* AlMo (Cmmm), uniaxially strained by +1.5% along [100]: PET-OMat-S (machine-learned potential) minimum optical phonon frequency ω_min at the Γ point (imaginary modes negative) 81.93 cm^-1